Calculated properties

According to LAK on r2SCAN geometries, a Ga atom (bonded to 4 O; 3.71 Å from the defect) at an O vacancy holding two H (charge +2; as one H on metal and a hydroxyl; the missing O was bonded to 2 In and 1 Ga; nearest metals Ga at 1.8 Å, In at 2.3 Å, In at 2.9 Å, In at 3.7 Å and Ga at 3.7 Å) in In-Ga-O in the amorphous phase (In:Ga at. ratio 1:1) (remark: such values missed their lab check; a learned potential made the glass; the sign means little, as η is near 1) has a quadrupole interaction constant C_Q of the ⁷¹Ga nucleus of 17.9 MHz.